Q: What does DFT-PBEsol give for Ti4MoCu3 (space group P4mm)?
A: The compression modulus is 151 GPa.

Task: estimate the DFT-r2SCAN result for MgZn5O6 (space group P31m).
Answer: lowest optical phonon frequency at Γ (imaginary shown as negative) 100.2 cm-1, average lattice thermal conductivity at 300 K 29.91 W/(m·K), κL perpendicular to c at 300 K 28.45 W/(m·K), phonon thermal conductivity along the c-axis at 300 K 32.85 W/(m·K) and average lattice thermal conductivity of the isotopically pure crystal at 300 K 32.33 W/(m·K)

Q: What does PET-MAD-S 1.6 (machine-learned potential) give for Ta2Ru (space group I4/mmm)?
A: The enthalpy of formation is -0.32 eV/atom.

Q: What does DFT-PBEsol give for La4Si3GeO14 (space group Pm)?
A: The volume per atom is 14.9 Å3/atom.